{"formula": "(111)-oriented L12 MnPt3 surface", "sg": "Pm-3m, No. 221", "case": "slab thickness = 8.9 Å", "xc": "DFT-LDA", "surface energy [J/m²]": 2.18}
{"formula": "(001)-oriented B1 cadmium monoxide surface", "case": "slab thickness = 4.8 Å", "xc": "DFT (PBEsol)", "remark": "doubtful: it includes the strain energy of another functional's geometry", "surface energy [J/m²]": 0.75, "experiment": "CdO (Fm-3m): mean surface energy = 0.5 J/m² (rough surface enthalpy from heat of dissolution of powder, heat of solution calorimetry)"}
{"formula": "(110)-oriented Ta2V3CN4 surface", "sg": "I4/mmm, No. 139", "case": "slab thickness = 4.2 Å", "xc": "r2SCAN meta-GGA", "remark": "doubtful: it includes the strain energy of another functional's geometry", "surface energy [J/m²]": 1.21}
{"formula": "(11-20)-oriented hafnium(IV) carbide surface", "sg": "P63mc, No. 186", "case": "slab thickness = 7.6 Å", "xc": "MACE-MPA-0+D3(BJ) (machine-learned potential)", "surface energy [J/m²]": 1.00, "experiment": "HfC (phase not stated): mean surface energy = 1.825 J/m² (1773 K, multiphase equilibrium)"}
{"formula": "(11-20)-oriented CoPdNi surface", "sg": "P3m1, No. 156", "case": "slab thickness = 3.9 Å", "xc": "RPBE", "remark": "doubtful: it includes the strain energy of another functional's geometry", "surface energy [J/m²]": 1.79}
{"formula": "(11-20)-oriented CuZnS2 surface", "sg": "P3m1, No. 156", "case": "slab thickness = 7.3 Å", "xc": "DFT (PBE)", "surface energy [J/m²]": 0.46}
{"formula": "L10 MnGa", "sg": "P4/mmm", "case": "(110) surface, 9.6 Å film", "xc": "AM05", "remark": "doubtful: it includes the strain energy of another functional's geometry", "surface energy [J/m²]": 1.83}
{"formula": "(001)-oriented PdNiGe surface", "sg": "P4/nmm, No. 129", "case": "slab thickness = 18.9 Å", "xc": "WC", "remark": "doubtful: it includes the strain energy of another functional's geometry", "surface energy [J/m²]": 1.35}